{"compound": "bare Co(0001)", "system": "reaction HfCl4 → HfCl3* + Cl* at a full inhibitor layer of bis(dimethylamino)dimethylsilane (bound by SiMe2(NMe2)2 → SiC6H17N2* + ½ H2; 0.7 per nm²), 1.47 nm² cell", "method": "r2SCAN+rVV10", "Bader charge of the reacting Co atom at the transition state [e]": 0.06, "Bader charge of the reacting Hf atom at the transition state [e]": 2.07, "Bader charge of the reacting Cl atom at the transition state [e]": -0.60}